formula  case  method  remark  result
($\bar{1}$11) facet of monoclinic HfO$_2$ hydroxylated to 2.3 terminal and 2.3 bridging OH sites per nm²  band of the skeletal bend at C bonded to C and three F (mixed with the antisymmetric C-F stretch of CF bonded to C and two F; skeletal bend at C bonded to C and two O; the 2nd highest in wavenumber of 4 such; one mode per cell) at the reacting site after the step OH* + CF3COOH → O2CCF3* + H2O, 1.3 nm² surface cell  r2SCAN+rVV10  such values missed their lab check in r2SCAN+rVV10; the product may have lower forms  band position (harmonic approximation) 618 cm⁻¹; harmonic frequency with H replaced by D 619 cm⁻¹
low quartz (SiO$_2$)  vacancy–Mg defect pair (V$_\text{O}$–Mg$_\text{Si}$), total magnetic moment 0 μB for q = 0 and 1 μB for q = -1, metastable configuration at q = -1  r2SCAN + one-dimensional multiphonon theory with HSE06 coupling  one vibration describes it poorly; from an extrapolated curve; such values missed their lab check badly, and real capture can be far faster  electron capture cross-section σ$_n$ at 300 K via direct multiphonon emission, defect charge q = 0 before capture 1e-18 cm²